{"formula": "TiHfCN", "sg": "P4/mmm", "xc": "PBE", "formation energy [eV per atom]": -1.3}
{"formula": "WO3", "sg": "P1, No. 1", "expt.": "WO3 (P21/c): formation enthalpy = -200.84 kcal/mol (298 K)", "xc": "PBEsol", "remark": "doubtful: it includes the strain energy of another functional's geometry", "formation energy [eV per atom]": -2.2}